Computed values

Task: estimate the r²SCAN result for Al4 Co3 Cu1 Si2 in P-3m1.
Answer: density 5.20 g/cm³, decomposition energy (negative if stable) 24 meV/atom, crystal binding energy relative to isolated atoms 4.58 eV atom⁻¹ and DOS at E_F 0.26 per eV per atom

Q: What does r²SCAN give for PaRhSn in P-62m?
A: The E_form is -0.72 eV atom⁻¹.

Q: What does r²SCAN give for Cu4 Mg1 Nb2 Te8 in C222 (temperature: 300)?
A: The lattice contribution to the c-axis thermal conductivity at room temperature from Boltzmann transport theory at the r2SCAN level is 3.99 W/m·K.

Task: estimate the r²SCAN result for Co16Pt13 in I-43m.
Answer: atomic volume 13.2 Å³ per atom

Task: estimate the r²SCAN+rVV10 result for F2 H5 Mg4 N1 O8 in P1.
Answer: total magnetic moment per atom 0.00 Bohr magnetons per atom

Q: What does r²SCAN give for BaN2 in Pbcn?
A: The modulus of elasticity in shear is 14 GPa and the Young's modulus of elasticity is 38 GPa.

Task: estimate the HSE06 result for B1 Dy1 O3 in R-3c (remark: 4f levels left out).
Answer: computed smallest direct band-gap energy E_g,dir 7.09 eV

Q: What does HSE06 give for As2 Hg1 Mg2 in Ibca?
A: The computed smallest direct band-gap energy E_g,dir is 0.85 eV.

Q: What does r²SCAN give for ZnSiO3 in R3c?
A: The total magnetic moment per atom is 0.00 Bohr magnetons per atom.

Task: estimate the r²SCAN+rVV10 result for Br1 In1 Mo1 Te2 in Pca21.
Answer: density 6.30 g/cm³, decomposition energy (negative if stable) 64 meV/atom and crystal binding energy relative to isolated atoms 3.49 eV atom⁻¹

Task: estimate the r²SCAN+rVV10 result for Br1 N3 Y4 in P3m1.
Answer: density 5.87 g/cm³, decomposition energy (negative if stable) 59 meV/atom, crystal binding energy relative to isolated atoms 5.99 eV atom⁻¹ and DOS at E_F 0.25 per eV per atom

Task: estimate the r²SCAN result for the (110) chalcopyrite MgSiP2 surface in I-42d.
Answer: ionization potential (IP) 5.65 eV